Formula & Space group & Case & Theory & Remark & Result \\
\hline
vanadium silicide (VSi$_{2}$) & P6$_{2}$22, #180 & random substitution of silicon by vanadium, 12.2 defects per 100 lattice sites, i.e. 18% of the Si sublattice & PBEsol & - & density of states at the Fermi level 0.59 states/(eV atom) \\
Si$_{4}$O$_{5}$N$_{2}$ layer on the (001) surface of silicon & - & O atom (bonded to 3 Si at 1.77 to 1.80 Å; 0.2 Å from the defect's centre; 3.6 Å into the amorphous Si4O5N2 from the interface) at an N vacancy (charge +1; 3.7 Å into the amorphous Si4O5N2 from the interface) in a stack & HSE06 & one small model of the interface; atoms move off their sites & intrinsic-atomic-orbital (IAO) charge of O (ground state) -0.82 e \\
N on O's site in amorphous In-Ga-Zn oxide (In:Ga:Zn = 2:3:1) & - & at an O site originally bonded to Ga at 1.95 Å, Ga at 2.12 Å, In at 2.13 Å, In at 2.30 Å & r2SCAN & a learned potential made the glass; not checked against measurements, and a related check on crystals missed; the RPA puts such levels lower in energy; one site in one model & transition level below conduction band (+1/-1) 0.75 eV \\
antipolar orthorhombic (Pbca) ZrO2 with Ba on 3.12% of the cation sites and compensating vacancies on 1.56% of the O sites & - & clamped to the polar phase's (001) plane at +3% biaxial strain, in its own lowest orientation, one quasi-random Zr31BaO63 cell & LDA & not checked against measurements & energy relative to the polar Pca21 film -36.8 meV per formula unit \\
bare ruthenium(0001) & - & reaction HfCl4 → HfCl3* + Cl* at a full inhibitor layer of trichloro(propyl)silane (bound by Si(nPr)Cl3 → SiC3H7Cl* + 2 Cl*; 1.3 per nm²), less one molecule per cell,, 1.57 nm² supercell, gas pressure 10 Pa & transition-state theory on rev-vdW-DF2//r²SCAN+rVV10 & not checked against measurements; an unconfirmed saddle; the inhibitors move aside, over an unknown barrier; with estimated vibrations & Arrhenius activation energy of the reaction from the adsorbed state (250 °C) 0.19 eV; log10 of the rate constant of the reaction from the adsorbed state in s⁻¹ (250 °C) 11.3; log10 of the reverse rate constant in s⁻¹ (250 °C) 11.3; log10 of the forward rate per site in s⁻¹, ignoring the reverse reaction (250 °C) 4.1 \\
monoclinic HfO2 & P21/c & C on O's site next to Mg on Hf's site, in its lowest form at each charge & r2SCAN & not checked against measurements & lowest principal value of the elastic dipole (positive if it expands the crystal) (charge +2, Fermi level at the valence band top) -1.5 eV; middle principal value of the elastic dipole (positive if it expands the crystal) (charge +2, Fermi level at the valence band top) 2.1 eV; highest principal value of the elastic dipole (positive if it expands the crystal) (charge +2, Fermi level at the valence band top) 5.0 eV \\
AlN(0001), with NH2 on three in four of the top Al atoms and NH3 on the rest & - & reaction N-H* + Mo(MeCp)(CO)2(NO) → N-Mo(CO)2(NO)* + MeCpH (Mo(MeCp)(CO)2(NO) = dicarbonyl(methylcyclopentadienyl)(nitrosyl)molybdenum), 1.00 nm² cell & optB88-vdW//r²SCAN+rVV10 & not checked against measurements; the polar slab has an unscreened field & reaction energy (from the separated reactants to the separated products) 0.14 eV; reaction energy (from the separated reactants to the separated products, with the surface annealed) -0.13 eV \\
layer of adsorbed CH$_{3}$CH(CH$_{3}$)O on Si-terminated C49 TiSi$_{2}$(021) (lattice parameters a < c < b) & - & slab area 1.36 × 10⁻¹⁴ cm² per cell & RPBE//rev-vdW-DF2 & not checked against measurements & mean formation energy per adsorbate (0.7 per nm², against CH4(g), H2O(g) and H2(g)) 1.82 eV; mean formation energy per adsorbate (1.5 per nm², against CH4(g), H2O(g) and H2(g)) 1.85 eV; mean formation energy per adsorbate (2.2 per nm², against CH4(g), H2O(g) and H2(g)) 1.93 eV; mean formation energy per adsorbate (2.9 per nm², against CH4(g), H2O(g) and H2(g)) 2.16 eV; mean formation energy per adsorbate (3.7 per nm², against CH4(g), H2O(g) and H2(g)) 2.23 eV; mean formation energy per adsorbate (4.4 per nm², against CH4(g), H2O(g) and H2(g)) 2.37 eV \\
2H-CaGe$_{2}$ & - & structure optimized with r2SCAN & LAK + Boltzmann transport with a constant mean free path & the same calculation in r2SCAN missed its lab check; the mean Hall coefficient's sign depends on the scattering that is assumed & ordinary weak-field Hall coefficient at 295 K (negative if electron-like) (field along a) -122 ×10⁻¹⁰ m³/C; ordinary weak-field Hall coefficient at 295 K (negative if electron-like) (field along c) -53.3 ×10⁻¹⁰ m³/C; ordinary weak-field Hall coefficient at 295 K (negative if electron-like) (averaged over directions) -99.2 ×10⁻¹⁰ m³/C \\
reaction AlCpI2* → AlI2* + (Cp)* on Al-terminated θ-CuAl2(001) & - & - & optB88-vdW//rev-vdW-DF2 & the same calculation in rev-vdW-DF2 missed its lab check & energy of the transition state relative to the gas-phase reactant -1.82 eV \\
RP-phase Ca$_{2}$ZrO$_{4}$ & - & (001) epilayer with +2% biaxial strain, Pbca structure & PBEsol & not checked against measurements & lowest zone-center optical phonon (28-atom cell, no LO-TO splitting) 79 cm-1; highest zone-center optical phonon (28-atom cell, no LO-TO splitting) 689 cm-1 \\
cobalt silicide (CoSi$_{2}$) & - & open [11-2] step on the (111) surface, fluorite structure, unreconstructed, terrace ending in a whole Si-Co-Si layer, one layer high, from the vicinal (375) surface with terraces 9.4 Å wide, third lowest-energy edge termination in PBEsol at midway chemical potentials, whose least coordinated atom is Co with 4 neighbours, with 1 fewer Si atom per period than the crystal and its terraces would have, mean over the Si atoms with 9 neighbours within 2.76 Å & PBEsol & - & outward displacement from the bulk site (normal to the vicinal surface) -0.07 Å; mean change in its bond lengths from the bulk -1.1 % \\
interstitial H near SiO$_{2}$ on Si-strained Si$_{0.75}$Ge$_{0.25}$(001) & - & 0.9 Å from interface 2 inside Si$_{0.75}$Ge$_{0.25}$, charge-dependent bonding: 2 Si at +1, 1 Si at -1 & HSE06 & one site in one model; this method missed its lab check; includes rebonding & mass-weighted displacement ΔQ between the charge states (+1/-1) 6.1 amu^½ Å \\
rutile TiO2 with 1 Al for Ti and 1 F for O in 16 formula units & - & lowest arrangement found, stress-free, space group Cm, the ideal rutile cell's axes a ≤ b, single domain at 0 K and fixed strain & LDA & the same calculation in r2SCAN+rVV10 missed its lab check; the cell is polar, so this may be a frozen ferroelectric's response; undoped rutile TiO2 comes out much too soft & permittivity between fields of ±1 MV/cm (along c) 197; polarization induced by 1 MV/cm (along c, in the stiffer sense) 16.73 μC/cm²; energy density stored at 1 MV/cm (along c, in the stiffer sense) 7.58 J/cm³; polarization induced by 1 MV/cm (along c, in the softer sense) 17.98 μC/cm²; energy density stored at 1 MV/cm (along c, in the softer sense) 8.15 J/cm³ \\
α-cristobalite SiO$_{2}$(101) surface with 4.9 single silanols/nm² & - & etch step (*O)2HfF2 + HCl(g) → (*O)HfClF2···*OH (HCl adding across the Hf-O back bond; once the site has reacted with 1 HF; Hf in place of the reacting Si atom; the site also has a dative bond to *OH), simulation box with 1.63 nm² in-plane area & r²SCAN+rVV10 & this method missed its lab check on barriers & activation barrier (from the adsorbed state) 0.18 eV; transition-state energy (relative to the separated reactants) -0.27 eV; reverse barrier 0.33 eV; overall barrier (largest rise from any state to a later one) 0.18 eV \\
amorphous InGaO_x (In/Ga = 3/1) & - & O atom (bonded to 3 In; 1.68 Å from the defect) at an O vacancy holding two H (charge +2; as one H on metal and a hydroxyl; the missing O was bonded to 1 In and 2 Ga; nearest metals In at 1.8 Å, Ga at 1.8 Å, Ga at 2.7 Å, Ga at 2.9 Å and Ga at 3.5 Å) & r2SCAN & not checked against measurements; a learned potential made the glass; without the cell's charged background, about 0.2 eV higher per unit of positive charge; with the core hole its sign may differ & initial-state O 1s binding-energy shift (relative to its element's mean in the defect-free film) 0.17 eV; initial-state O 1s binding-energy shift (relative to the same atom without the defect) 0.57 eV \\
ZrSi2 & Cmcm & randomly placed Si vacancies, 2.9 per 100 lattice sites, or 4% of the Si sites, atoms at rest, averaged over directions & LDA + Kubo-Greenwood on PBEsol geometries & not checked against measurements & residual resistivity 144 μΩ cm; residual resistivity per defect concentration 49 μΩ cm per % of sites \\
h-BN & P63/mmc & Mg on B's site, at the measured lattice, charge -1, atom: B with 3 N at 1.38 to 1.48 Å, 2.5 Å from the defect & r²SCAN ΔSCF & such values missed their lab check, which had only other elements & core-level B 1s binding-energy shift (relative to the perfect crystal) -1.70 eV; initial-state part of the B 1s shift (relative to the perfect crystal) -1.70 eV; final-state (screening) part of the B 1s shift (relative to the perfect crystal) 0.00 eV \\
gaseous VO(NH2)⁻ & - & quartet, anion of: amidooxovanadium & r²SCAN-D4//ωB97X-D3(BJ) & the doublet is spin-contaminated, so the true gap may differ much & electronic energy of the doublet relative to the quartet 0.38 eV \\
the aqueous cleavage of the Si-C bond of SiF3-CH3 (a cluster model of a low-k organosilicate) by F⁻ with NH4⁺ & - & 3 further explicit waters, etchant at 1 mol/L, its parts already together, associative path & r²SCAN-D4/SMD//B3LYP-D4 & this method missed its lab check & Gibbs energy of the product complex relative to the separated reactants (25 °C) -105.5 kJ/mol \\
amorphous WO$_{3}$ slab with a surface OH density of 4.1 per nm², modeling the native oxide on tungsten & - & butanal adsorbed, 1.46 nm² supercell, gas pressure 10 Pa & transition-state theory on r²SCAN+rVV10 & not checked against measurements; one patch of a glass that a learned potential made & log10 of the equilibrium fractional coverage by the intact molecule, ignoring reactions (250 °C) -3.7 \\
TiN(111) with a full monolayer of O at the next-layer N lattice sites and 1/3 ML H bonded to O & - & reaction O-H* + Ru(EtCp)2 → O-Ru(EtCp)* + EtCpH (Ru(EtCp)2 = bis(ethylcyclopentadienyl)ruthenium), 0.93 nm² of surface per supercell & r²SCAN+rVV10 & crowded by its periodic images; the saddle covers only part of the step & H-C distance at the transition state (a bond that the reaction forms) 1.09 Å; Ru-O distance at the transition state (a bond that the reaction forms) 2.83 Å; O-H distance at the transition state (a bond that the reaction breaks) 3.20 Å; Ru-C distance at the transition state (a bond that the reaction breaks, shortest of 5) 2.17 Å; Ru-C distance at the transition state (a bond that the reaction breaks, longest of 5) 3.10 Å; lower bound on the transition state's imaginary frequency 99 cm-1 \\
initially clean InP(110) after adsorption of 1.4 F atoms per nm² & - & periodic surface cell, 1.47 nm² in area & r²SCAN+rVV10 & - & mean Bader charge (added F bonded to 1 P) -0.82 e; mean F-P bond length (added F bonded to 1 P) 1.620 Å \\
ZrO$_{2}$ (polar orthorhombic, Pca2_1) co-doped with Al on 6.25% and Ge on 3.12% of cation sites, with charge-compensating vacancies on 1.56% of the O sublattice & - & cell relaxed to zero stress, single Zr$_{29}$Al$_{2}$GeO$_{63}$ SQS, all units switched together through Pbcm, oxygen penetrating the cation planes & r²SCAN+rVV10 & not checked against measurements; the polar phase is strongly distorted & switching barrier 151.5 meV per formula unit; energy of the reversed state relative to the start, with the dopants left in place 17.2 meV per formula unit; spontaneous polarization (half the charge switched along c) 81.8 μC/cm² \\